Calculations on the etch step (*Ge)(*Si)(*SiCl)GeCl + H(g) → (*Ge)(*Si)GeHCl + *SiCl• (H• breaking the Ge-Si dimer bond, from the Ge side) on Cl-terminated Si0.5Ge0.5(100)-(2×1) with one Cl per dimer atom (at a site with one Ge that starts bonded to Cl at 2.16, Si at 2.41, Si at 2.47 and Ge at 2.44 Å, whose 2.47 Å bond breaks, 1.22 nm² cell) with HSE06-D3(BJ)//r2SCAN+rVV10 with a ωB97M-V cluster correction (remark: not checked against measurements; one random arrangement of the alloy) yield a relative energy of the product (separated reactants = 0) of -1.23 eV.
Calculations on the reaction AlMe2* → AlMe* + Me* (further dissociation; following AlMe3 → AlMe2* + Me*; the grafted Al is bonded to two Si of the surface) on bare Si(100)-p(2×2) with buckled dimers (simulation box cross-sectional area: 1.18 nm2) with rev-vdW-DF2//r2SCAN+rVV10 (remark: not checked against measurements) yield a ΔE of -0.72 eV and a reaction energy (to the product, at the best site found) of -1.12 eV.
With rev-vdW-DF2 on r2SCAN+rVV10 geometries, we obtain for the reaction In-O + H2S → In-SH + H-O of one molecule with one In-O bond in non-crystalline InGaZnO4 (at one 2.23 Å bond picked for a low transition state, with the attacked In bonded to 6 O, and the leaving O to 1 Ga, 2 Zn and 1 In at angles of 95°, 123° and 126° to the bond) (remark: the same calculation in r2SCAN+rVV10 missed its lab check on reaction energies; a learned potential made the glass; other bonds change too; the search is unsure in glasses with a metal; the molecule falls apart with no barrier) an energy change on reaction, starting from the free gas and the gas-free glass (negative when favoured) of -0.20 eV.
With r2SCAN+rVV10, we obtain for the reaction O-H* + Hf(NMe2)4 → O-Hf(NMe2)3* + HNMe2 (first ligand exchange) on hydroxylated wurtzite ZnO(0001) (5.6 bridging OH nm⁻²) (slab model with a 1.08 nm² lateral cell) (remark: not checked against measurements; the polar slab has an unscreened field) a ΔE_rxn from the separated reactants to the separated products, at the most favourable site found of -3.19 eV.